DFT results

According to DFT (r2SCAN), vacancy-assisted Mn migration in cubic TiC (Fm-3m, #225) (substitutional on the C site, paired with V_C) has a Mn magnetic moment in the lowest-energy configuration of 2.47 Bohr magnetons, a relaxation volume in the lowest-energy state of 12.0 Å3, a nearest manganese-titanium separation in the lowest-energy state of 2.14 Å and a nearest manganese-carbon separation in the lowest-energy state of 2.26 Å.